Simulation summary

According to r2SCAN meta-GGA, Ca₂Pb₃V₃O₁₂F (#176) (non-spin-polarized) has a calculated least direct gap of 3.50 eV.

At the HSE06 hybrid DFT level, ordered Ge₀.₂₅Si₀.₇₅ (#166) shows a calculated least direct gap of 0.96 eV, a calculated band gap with spin-orbit coupling of 0.92 eV, a density of 3.14 g/cm³ and an energy above competing phases of 9 meV/atom.